Calculated properties

Formula	Space group	Case	Functional	Remark	Result
β-Ga2O3	C2/m	Rh on Ga's site, in its lowest form at each charge	DD-r²SCAN	not checked against measurements	relaxation volume (charge +2, Fermi level at the valence band top) 2.0 Å³; relaxation volume (charge +2, Fermi level at the conduction band bottom) 16.3 Å³
clean Mo(110)	-	intact adsorbed AlMe3, θ = 0.89 nm⁻²	r²SCAN on r²SCAN+rVV10 geometries	at best metastable, as a reacted form is lower	work function with the adsorbate 3.97 eV
rhombohedral MoS2	-	Ni_i center	DD-RSH-CAM	a lower state may be missing; a charge may not be stable; this method missed its lab check on levels	zero phonon line (hole capture at charge +1) 0.89 eV; relaxation energy (hole capture at charge +1) 1.06 eV
bare Si(100), with buckled dimers (p(2×2))	-	N atom (bonded to 3 Si, and to Si of the surface) of intact adsorbed trisilylamine, coverage 0.85 per nm²	PBEsol ΔSCF on r²SCAN+rVV10 geometries	not checked against measurements; at best metastable, as a reacted form is lower	core-level N 1s binding-energy shift (relative to N bonded to 3 Si in gaseous SiH3(NSi2H6)) 0.16 eV
a-SiO2 with an OH site density of 4.1 sites/nm²	-	reaction O-H* + Hf(MeCp)2Me2 → O-Hf(MeCp)2Me* + CH4 (Hf(MeCp)2Me2 = dimethylbis(methylcyclopentadienyl)hafnium) at a full inhibitor layer of bis(dimethylamino)dimethylsilane (bound by SiMe2(NMe2)2 + H* → SiC4H12N* + C2H7N; 2.1 per nm²), cell footprint 1.45 nm², gas pressure set to 10 Pa	transition-state theory on rev-vdW-DF2//r²SCAN+rVV10	not checked against measurements; one patch of a glass that a learned potential made; the slab has a lower form; with estimated vibrations	Arrhenius activation energy of the reaction from the adsorbed state (250 °C) 1.69 eV; log10 of the rate constant of the reaction from the adsorbed state in s⁻¹ (250 °C) -4.9; log10 of the reverse rate constant in s⁻¹ (250 °C) -5.2; log10 of the reaction probability per collision (250 °C) -16.4
gas-phase dissociative ionization e⁻ + TeMe(SMe) → TeMe + SMe⁺ + 2 e⁻	-	-	CCSD(T)//ωB97X-D3(BJ)	not checked against measurements	thermochemical threshold energy at 0 K 11.33 eV
cubic SrTiO3	Pm-3m	Mg on Sr's site	r2SCAN	-	distance from the Mg atom to its nearest neighbour, O (charge +2) 2.16 Å; displacement of the Mg atom from the lattice site (charge +2) 0.53 Å
gas-phase insertion pathway from SiHCl3 + SiCl2 to SiHCl2SiCl3	-	-	ωB97M-V//ωB97X-D3(BJ)	-	reaction enthalpy at 298 K -121.7 kJ/mol; Gibbs energy of reaction at 100 °C and 1 bar -59.7 kJ/mol; Gibbs energy of reaction at 200 °C and 1 bar -42.1 kJ/mol; Gibbs energy of reaction at 300 °C and 1 bar -24.5 kJ/mol; Gibbs energy of reaction at 400 °C and 1 bar -6.9 kJ/mol
In-Ga-Zn oxide (amorphous, 3:1:1 metal atomic ratio)	-	O atom (bonded to 3 In and 1 Ga; 3.31 Å from the defect) at an O vacancy (charge +2; the missing O was bonded to 2 In, 1 Ga and 1 Zn; nearest metals Zn at 2.1 Å, In at 2.4 Å, Ga at 2.5 Å, In at 2.7 Å and Zn at 3.3 Å)	r2SCAN	not checked against measurements; a learned potential made the glass; includes a lasting rearrangement of the glass; without the cell's charged background, about 0.2 eV higher per unit of positive charge; with the core hole its sign may differ	initial-state O 1s binding-energy shift (relative to its element's mean in the defect-free film) -0.19 eV; initial-state O 1s binding-energy shift (relative to the same atom without the defect) -0.04 eV
amorphous Al2O3 with 7.2 F per nm²	-	reaction Al* + 3 F* + 2 HBr(g) → Al vacancy + AlFBr2(g) + 2 HF(g) at a top Al atom (originally bonded to 2 O and 2 F), 1.11 nm² cell	rev-vdW-DF2//r²SCAN+rVV10	r2SCAN+rVV10 missed its lab check on which materials etch; one patch of a glass that a learned potential made; the surface is metastable, as it has a lower form	overall reaction energy per atom removed 3.25 eV
the gas-phase reaction MgPh2 → MgPh + Ph	-	-	PBE0-D3(BJ)	not checked against measurements	bond dissociation enthalpy at 298 K 283.4 kJ/mol; reaction entropy at 298 K and 1 bar 168 J/(mol K)
the reaction SiBr3N(CH3)2* → N(CH3)2* + SiBr3* on Si-terminated tetragonal MoSi2(112)	-	-	optB88-vdW//rev-vdW-DF2	not checked against measurements	reaction energy (each species adsorbed separately) -1.01 eV